Simulation summary

[r2SCAN+rVV10] nonpolar o-phase (Pbcn) ZrO₂ (011) film with 8 layers of metal ions and vacuum on both sides, indexed on a 5.0 × 5.6 × 5.2 Å cell, with 3 H2O taken up on each face per 38 Å² cell (remark: not checked against measurements; the Pbcn crystal isn't quite a minimum; sensitive to the arrangement of H): average bond length of 2-fold coordinated O at the surface with the lower vacuum level = 2.03 Å, average QTAIM atomic charge of O coordinated to 2 cations at the surface with the lower vacuum level = -1.30 e, average bond length of 3-fold coordinated O at the surface with the lower vacuum level = 2.13 Å, average QTAIM atomic charge of O coordinated to 3 cations at the surface with the lower vacuum level = -1.32 e, mean bond distance of OH attached to 1 cation on the side with the lower vacuum level = 2.08 Å, avg. Bader charge of 1-fold cation-coordinated OH on the slab face with lower E_vac = -0.69 e
[r2SCAN+rVV10] nonpolar o-phase (Pbcn) Hf₀.₅Zr₀.₅O₂ (011) film with 8 layers of metal ions and vacuum on both sides, indexed on a 4.9 × 5.7 × 5.2 Å cell, Hf and Zr in alternate planes, bare (remark: not checked against measurements): average bond length of 2-fold coordinated O at the surface with the higher vacuum level = 1.98 Å, mean QTAIM charge of O coordinated by 2 cations at the surface with the higher vacuum level = -1.25 e, average bond length of 3-fold coordinated O at the surface with the higher vacuum level = 2.07 Å, mean QTAIM charge of O coordinated by 3 cations at the surface with the higher vacuum level = -1.32 e
[r2SCAN+rVV10] unsupported 2-cation-layer HfO₂ (100) slab cleaved from the antipolar Pbca phase, indexed on a 10.0 × 5.2 × 5.0 Å cell, bare (remark: not checked against measurements): mean bond distance from surface O to its 2 nearest-neighbor cations = 1.96 Å, average Bader charge of 2-fold coordinated surface O = -1.21 e, mean bond distance from surface O to its 4 nearest-neighbor cations = 2.18 Å, average Bader charge of 4-fold coordinated surface O = -1.34 e
[r2SCAN+rVV10] isolated slab of 6 cation layers cleaved from bulk brookite TiO₂ parallel to (001), indexed on a 9.2 × 5.4 × 5.1 Å cell, with 2 × (O added as a peroxide) on each face per 50 Å² cell (remark: not checked against measurements): average bond length of 2-fold coordinated O at the surface with the lower vacuum level = 1.82 Å, average QTAIM atomic charge of O coordinated to 2 cations at the surface with the lower vacuum level = -1.06 e, average bond length of 3-fold coordinated O at the surface with the lower vacuum level = 1.99 Å, average QTAIM atomic charge of O coordinated to 3 cations at the surface with the lower vacuum level = -1.18 e, mean bond length of peroxide O bound to 2 cations (at the face with the lower vacuum level) = 2.10 Å, mean Bader charge of peroxide O bound to 2 cations (at the face with the lower vacuum level) = -0.60 e